At the HSE06@PBE level, the (010) monoclinic C4 Ca1 Mg1 surface (Cm) (7.4 Å thin film) shows a calculated band gap of 4.11 eV.

According to SevenNet-0 (machine-learned potential), a neutral vacant germanium site (Va_Ge) (site 10 of 10) in monoclinic Ge10 Si1 Sn1 (Pm) (pure-element reservoirs, 24-atom supercell) has an energy of formation of 0.91 eV.

According to HSE06, the (010) brookite titanium dioxide surface (9.2 Å thin film) has a calculated Eg (direct) of 4.187 eV. Measurements on bulk TiO2 (brookite, Pbca) find a band gap of 3.0 eV.

According to HSE06+D3(BJ), the (010) monoclinic As1 Ga1 In2 Sb2 surface (Cm) (9.0 Å thin film) has a calculated Eg (direct) of 1.390 eV.